- V$_{2}$Cu [Fmmm], in the unit cell of V$_{2}$Pd: PET-MAD-S 1.6 (machine-learned potential) (remark: doubtful: it relaxed to a cell whose proportions differ from the given one's by over 8%; without LO-TO splitting) highest-frequency Γ mode without LO–TO splitting 260 cm-1
- GaHBr [C2/m]: DFT (PBEsol) (remark: without LO-TO splitting) highest-frequency Γ mode without LO–TO splitting 4149 cm-1
- Co$_{2}$CuAl [I4/mmm]: PET-OMat-S (machine-learned potential) (remark: without LO-TO splitting) highest-frequency Γ mode without LO–TO splitting 325 cm-1
- BeCu$_{2}$SnTe$_{4}$ [I-42m]: r2SCAN meta-GGA (remark: without LO-TO splitting) highest-frequency Γ mode without LO–TO splitting 457 cm-1